DFT results

| formula | space group | case | functional | remark | result |
|---|---|---|---|---|---|
| Si2N2O | Cmc21 | F on O's site next to a vacancy of Si, charge -1, C1 symmetry | PBEsol at r2SCAN's lattice | - | bond length r(F–Si) in the defect centre 1.593 Å |
| bare (0001)-oriented β-Si3N4 surface | - | F atom (bonded to Si, and to Si of the surface; one of 2 alike) of intact adsorbed SiF4, at a coverage of 0.67/nm² | r2SCAN+rVV10 | the surface is metastable, as it has a lower form; partly dissociated, with a bond stretched by over 18%; at best metastable, as a reacted form is lower | bonded F–Si distance 1.87 Å; F–Si(surf) bond length 1.73 Å; height relative to the topmost heavy atom of the surface before adsorption 1.2 Å |
| bare (010) surface of NiSi (space group Pnma, b < a and b < c) | - | F atom (bonded to Si of the surface; one of 2 alike) of reacted SF4 (split into F2S (on Ni) and 2 × F (on Si)), at a coverage of 0.89/nm² | r2SCAN+rVV10 | the thin slab distorts; the surface is metastable, as it has a lower form; other products may be lower | F–Si(surf) bond length 1.60 Å; height relative to the topmost heavy atom of the surface before adsorption 1.5 Å |
| 4H-SiC | - | defect pair of fluorine on the carbon site and vanadium on the silicon site, 4H, q = +3, Cs symmetry | PBEsol at r2SCAN's lattice | - | defect bond length d_F-Si (shortest) 1.874 Å |